amorphous Ga-Zn oxide (Ga:Zn = 1:2), Zn atom (bonded to 4 O; 1.68 Å from the defect) at an O vacancy (charge 0; the missing O was bonded to 4 Zn; nearest metals Zn at 1.7 Å, Zn at 1.8 Å, Zn at 2.0 Å, Zn at 3.1 Å and Zn at 3.3 Å) by DFT-r2SCAN (remark: such values missed their lab check; a learned potential made the glass) → QCC C_Q for Zn-67 -18.1 MHz, EFG tensor asymmetry 0.55
amorphous Ga-Zn oxide (Ga:Zn = 2:1), Zn atom (bonded to 4 O at 1.93 to 2.02 Å), defect-free, quenched sample 3 by DFT-r2SCAN (remark: such values missed their lab check; a learned potential made the glass) → QCC C_Q for Zn-67 23.6 MHz, EFG tensor asymmetry 0.32